Calculated properties

Compound, Space group, System, Functional, Remark, Result
individual Y atom on the (0001) surface of Ru, -, -, r2SCAN+rVV10, -, distance to the nearest Ru atom (at its lowest site) 2.69 Å; height above the clean surface's outermost atom (at its lowest site) 2.15 Å; Bader charge (at its lowest site) 1.42 e; magnitude of its Hirshfeld spin moment (at its lowest site) 0.00 μB; energy in the hcp hollow less that in the fcc hollow -0.192 eV
"dangling bond on a silicon atom with two nitrogen and one oxygen nearest neighbors, in the vicinity of the Si₂N₂O/Si(001) interface", -, "3.4 Å into the amorphous Si2N2O from interface 2, total charge 0, reaction: Si• + HF → Si-F + H", HSE06 hybrid DFT, "one path at one site in one model; the released atom ends up bonded, not free; an end point may not be fully relaxed; not checked against measurements", energy of the final state relative to the neutral dangling bond alone and HF in the gas -0.73 eV
Ni₃Al, Pm3̄m, "Ni randomly substituted for Al, 12.0 per 100 lattice sites, i.e. 48% of the Al sublattice, ferromagnetic initialization", LDA on PBEsol geometries, "any ferromagnetism of this host is weak, and may not be real", mean size of an atom's magnetic moment 0.29 μB; largest size of an atom's magnetic moment 0.56 μB
HfZrO4, Pc, "Au on Hf's site, net spin 0 μB at charge -1 and 1 μB at charge -2", r2SCAN meta-GGA, the host also self-traps holes; such energies were too low in their lab check, vertical emission energy if radiative (hole capture at charge -2) 1.23 eV; vertical photoionization energy (hole release from charge -1) 3.47 eV
bare m-HfO₂(1̄11) surface, -, "surface Hf atom (bonded to 5 O, and to I of the adsorbate; 0.8 Å below the adsorbate-free surface's top heavy atom) beside reacted TiI4 (split into I3Ti (on Hf and O) and I (on Hf)), at a coverage of 0.76/nm²", r2SCAN ΔSCF on r2SCAN+rVV10 geometries, "its lab check passed, but had no case like this; other products may be lower; less sure for a transition metal in a compound", core-level Hf 4f7/2 binding-energy shift (relative to the substrate's own line) -0.16 eV; initial-state part of the Hf 4f7/2 shift (relative to the substrate's own line) -0.23 eV; final-state (screening) part of the Hf 4f7/2 shift (relative to the substrate's own line) 0.07 eV
TiAlN2, I41/amd, "He trapped at a vacancy of Al, He next to 6 N and 4 Al, one Ti atom moved from its own site to a site of Al, including the vacancy's formation, He taken from He gas, removed Al referred to the pure element", PBEsol on rescaled r2SCAN geometries, not checked against measurements, solution energy (without zero-point energy) 2.65 eV; solution energy (with zero-point energy from r2SCAN) 2.76 eV
LiF(100), -, "ligand transfer F* + AlF(CH3)2 → CH3* + AlF2(CH3), which hands CH3 to a top Li atom (originally bonded to 5 F), 1.18 nm² surface cell", HSE06-D3(BJ)//r2SCAN+rVV10, r2SCAN+rVV10 missed its lab check on barriers; no saddle was found, activation barrier (from the adsorbed state) 3.28 eV
BN, -, "boron recoil atom, hexagonal BN structure, bonded to 3 N, 192-atom cell at 0 K, at r2SCAN+rVV10's lattice, kicked about 3° off [10-10], 59° from pointing at a bonded neighbour, on a line that passes 0.1 Å from the N atom 2.9 Å ahead, one trajectory after a recoil of 67.5 eV", PBEsol on r2SCAN geometries, not checked against measurements, potential energy over the perfect crystal's (at the trajectory's highest frame) 45.65 eV
interstitial Co in a-SiOₓ with stoichiometry parameter x = 1.5, -, "q = 0, cell-to-cell mean", r2SCAN meta-GGA, the glass is a bond-switching model, net spin moment (at the start of migration) 1 μB; distance from Co to its nearest atom (at the start of migration) 2.13 Å; strain energy of the glass (at the start of migration) 3.47 eV
MgO, -, "Os_Mg, M_tot = 1 μ_B at q = +1, M_tot = 0 μ_B at q = 0", DD-r2SCAN, "the carrier changes its orbital on the way; such barriers missed their lab check, and real ones can be far lower", classical capture barrier from the configuration-coordinate curves (electron capture at charge +1) 1.49 eV; Marcus capture barrier (electron capture at charge +1) 1.48 eV; Marcus capture barrier (hole capture at charge 0) 2.29 eV
inward diffusion of B at the ferromagnetic Ni(111) surface, -, "2.1 B atoms/nm², from its most stable site up to 2.15 Å deep to that 2.15 to 4.3 Å deep", BEEF-vdW + harmonic transition-state theory on rescaled rev-vdW-DF2 geometries and vibrations, not checked against measurements, log10 of the rate constant in s⁻¹ (200 °C) -4.3; log10 of the rate constant in s⁻¹ (300 °C) -1.2; log10 of the rate constant in s⁻¹ (400 °C) 0.9
reaction Si2H6* → 2 SiH3* on Si-terminated IrSi(011) (axes b < a < c) precovered with 7.6 Si per nm², -, surface cell area 1.57 nm², rev-vdW-DF2, this method missed its lab check on clean surfaces' barriers; it binds differently on the clean surface; the clean surface's value is doubtful, "energy of the transition state less that on the clean surface, both relative to the gas 0.11 eV"
surface reaction Al(CH₃)F_ads → AlF_ads + CH₃_ads over Pt(111), -, -, optB88-vdW//rev-vdW-DF2, this method puts whole depositions too far uphill; a bond is so stretched that an adsorbate may be little more than its pieces, reaction energy (each species adsorbed separately) -0.38 eV
interstitial H near the SiO₂/GaN interfaces on both polar faces, -, "1.8 Å into the amorphous SiO2 from interface 1, the Ga face, (0001), of GaN against SiO2, bonded to 1 O at charge +1, bonded to 1 Ga at charge -1", HSE06 hybrid DFT, one site in one model; this method missed its lab check, transition level above valence band of GaN (+1/-1) 2.54 eV; transition level below conduction band of GaN (+1/-1) 0.67 eV; transition level above valence band of amorphous SiO2 (+1/-1) 3.58 eV; transition level below conduction band of amorphous SiO2 (+1/-1) 3.89 eV
ordered In₀.₇₅Al₀.₂₅As, P4̄3m, "Ir_In, alloy with ordered site occupancies", DD-RSH-CAM, a charge may not be stable, highest stable charge 2 e
amorphous Ga-Zn oxide (Ga:Zn = 1:5), -, "O atom (bonded to 4 Zn; 3.72 Å from the defect) at an O vacancy (charge +2; the missing O was bonded to 1 Ga and 3 Zn; nearest metals Zn at 2.2 Å, Zn at 2.4 Å, Zn at 2.8 Å, Ga at 2.9 Å and Ga at 3.1 Å)", HSE06 on r2SCAN geometries, such values missed their lab check; a learned potential made the glass; includes a lasting rearrangement of the glass, quadrupole coupling C_Q of ¹⁷O 1.47 MHz
Cu, Fm3̄m, "Ti randomly substituted for Cu, defect-to-lattice-site ratio 2.9:100", r2SCAN on PBEsol geometries, -, density of states at the Fermi level 0.35 states/(eV atom)
"reactant-side complex (gas-phase ligand exchange, CoCl₂ + SiH₂I₂ → CoClI + SiH₂ClI)", -, total spin 3/2, r2SCAN-D4//ωB97X-D3(BJ), not checked against measurements, enthalpy at 298 K relative to the separated reactants -52.1 kJ/mol
distorted cubic TaN(100) without adsorbates, -, "C atom (bonded to H, 2 C and Mg, and to Ta of the surface; C-C 1.57 to 1.63 Å, C-Mg 2.20 Å, C-surface Ta 2.38 Å; one of 2 alike) of intact adsorbed MgCp2, at a coverage of 0.65/nm²", r2SCAN+rVV10, "the thin slab distorts; the surface is metastable, as it has a lower form; partly dissociated, with a bond stretched by over 18%", bond length C-H 1.11 Å; height above the adsorbate-free surface's top heavy atom 1.6 Å
theta-Al₂O₃, -, "V_O-V_O pair, charge +1, spin 1/2, on the O site with 3 Al at a mean 1.83 Å and the O site with 3 Al at a mean 1.79 Å, about C1 symmetry, nucleus: O with 4 Al at 1.84 to 1.99 Å, 4.19 Å from the atom with the most spin", PBEsol on HSE06 geometries, this charge is never the stable one, isotropic ¹⁷O hyperfine coupling a -29.3 MHz; axial ¹⁷O hyperfine coupling b (A∥ = a + 2b) -3.45 MHz; quadrupole coupling eQVzz/h of ¹⁷O -1.68 MHz; net spin on the atom (in its Voronoi cell) 0.030 electrons
rutile GeO₂, P4₂/mnm, "Pt_Ge, charge +1, spin 1/2, about D2h symmetry, nucleus: O with 3 Ge at 1.88 to 1.90 Å, 3.92 Å from the atom with the most spin, mean of 8 alike", PBEsol on HSE06 geometries, -, isotropic ¹⁷O hyperfine coupling a -0.21 MHz; axial ¹⁷O hyperfine coupling b (A∥ = a + 2b) -0.93 MHz; quadrupole coupling eQVzz/h of ¹⁷O 7.78 MHz; net spin on the atom (in its Voronoi cell) 0.005 electrons
TiN(001)/monoclinic ZrO₂(010)/TiN(001) capacitor with excess oxygen (5.5 atoms/nm²), -, "Ti atom (bonded to 1 O at 1.96 Å, 5 N at 2.02 to 2.35 Å and 1 F at 2.08 Å; bonded to the added F; in the electrode's outer plane) at F on O's site (2.0 Å into the monoclinic ZrO2(010) from the electrode's outer plane) in a stack", LAK ΔSCF on r2SCAN geometries, atoms' shifts narrowly missed their lab check; one small model of the interface, "core-level Ti 2p3/2 binding energy (from the Fermi level, calibrated to one measured line) 456.09 eV; core-level Ti 2p binding-energy shift (relative to the mean line inside the electrode without the defect) 1.17 eV"
gas-phase dissociative ionization e⁻ + Ta(NEt)Cl3 → TaCl3 + NEt⁺ (rearranged) + 2 e⁻, -, -, CCSD(T)//ωB97X-D3(BJ), not checked against measurements; a ground state's spin is unsure, thermochemical threshold energy at 0 K 13.25 eV
"fluorinated bixbyite Y2O3(111), with 3.1 bridging F per nm²", -, "C atom (in C5HF6O2; bonded to H and 2 C) of reacted hexafluoroacetylacetone (enol) (split into C5HF6O2 (on Y) and H (on O)), coverage 0.52 per nm²", r2SCAN ΔSCF on r2SCAN+rVV10 geometries, "its lab check passed, but had no case like this; other products may be lower; less sure, as electrons probably drifted into a level that the hole pulls down", "core-level C 1s binding energy (from the vacuum level of the adsorbate-free surface, calibrated to one measured line) 289.94 eV"
Cl-terminated Si₀.₅Ge₀.₅(100)-(2×1) with one Cl per dimer atom, -, "etch step (*Ge)2SiCl2 → the surface without it + SiCl2(g) (SiCl2 leaving; once the site has reacted with 1 HCl), at the Si that starts bonded to Cl at 2.05, Cl at 2.07, Ge at 2.40 and Ge at 2.41 Å, whose 2.41 Å bond breaks, whose 2.40 Å bond breaks, 1.22 nm² cell", r2SCAN+rVV10, includes the strain of a crowded layer; one random arrangement of the alloy; the saddle may be that of another motion, zero-point correction to the activation barrier -0.05 eV
amorphous gallium-zinc oxide (5:1 Ga:Zn), -, "O atom (bonded to 2 Ga and 1 Zn; 3.92 Å from the defect) at an O vacancy (charge 0; the missing O was bonded to 3 Ga; nearest metals Ga at 1.5 Å, Ga at 1.7 Å, Ga at 2.4 Å, Ga at 3.1 Å and Ga at 3.4 Å)", HSE06 on r2SCAN geometries, such values missed their lab check; a learned potential made the glass, quadrupole coupling C_Q of ¹⁷O 5.30 MHz
atomic Cl on the Al-terminated Al3Ti(110) surface, -, "1.4 Cl atoms/nm², most stable site", rev-vdW-DF2, -, height of Cl above the clean surface's top atoms 1.96 Å; distance from Cl to the nearest Al 2.39 Å; Bader charge of Cl -0.87 e
amorphous indium-gallium oxide (1:2 In:Ga), -, "O atom (neighbours Ga at 1.81 Å (which has 4 O), Ga at 1.87 Å (4 O), In at 2.17 Å (4 O); 2.36 Å from the defect) at interstitial H (charge -1; as H on metal; nearest metals Ga at 1.8 Å, In at 2.0 Å, In at 2.7 Å, Ga at 3.2 Å and In at 3.4 Å)", LAK ΔSCF on r2SCAN geometries, "not checked against measurements; a learned potential made the glass; usually not the lowest form at this charge; without the cell's charged background, about 0.2 eV higher per unit of positive charge", core-level O 1s binding-energy shift (relative to its element's mean in the defect-free film) 0.14 eV
bare IrO₂(110) surface, -, "etch step SF6(g) → 3 F (each on 1 Ir) + SF3 (on 1 O) (SF6 breaking its S-F bond), 1.20 nm² surface cell", RPBE//r2SCAN+rVV10, not checked against measurements, adsorption energy before reaction (negative if bound) 0.39 eV
reactant complex of the gas-phase insertion MoCp2Cl2 + SiCl2 → Mo(SiCl3)Cp2Cl, -, singlet spin state, ωB97M-V//ωB97X-D3(BJ), not checked against measurements, enthalpy at 298 K relative to the separated reactants -86.6 kJ/mol
amorphous oxide with a metal composition of In:Ga:Zn = 1:1:2, -, "Zn atom (bonded to 4 O; to 5 O without the defect; 2.18 Å from the defect) at an O vacancy with one H 3.1 Å away (charge -1; as H on metal; the missing O was bonded to 1 In, 1 Ga and 2 Zn; the metals nearest to the vacant site are In at 1.7 Å, In at 2.1 Å, Zn at 2.2 Å, Ga at 2.7 Å and Zn at 3.2 Å)", HSE06 on r2SCAN geometries, "such values missed their lab check; a learned potential made the glass; metals trap two of the electrons, and in HSE06 such forms are almost never as stable as charge +1; includes a lasting rearrangement of the glass", quadrupole coupling C_Q of ⁶⁷Zn 42.7 MHz
amorphous In-Ga-Zn oxide (In:Ga:Zn = 4:1:1), -, "O atom (of a hydroxyl; neighbours In at 2.14 Å (which has 6 O), In at 2.21 Å (5 O); H at 0.985 Å; 0.99 Å from the defect) at interstitial H (charge -1; as a hydroxyl; nearest metals In at 2.6 Å, In at 2.7 Å, In at 2.7 Å, In at 3.0 Å and In at 3.1 Å)", r2SCAN meta-GGA, "not checked against measurements; a learned potential made the glass; it may ionize in a larger cell; metals trap two of the electrons, and in HSE06 such forms are almost never as stable as charge +1; without the cell's charged background, about 0.2 eV higher per unit of positive charge; with the core hole its sign may differ", initial-state O 1s binding-energy shift (relative to its element's mean in the defect-free film) 0.37 eV; initial-state O 1s binding-energy shift (relative to the same atom without the defect) 0.29 eV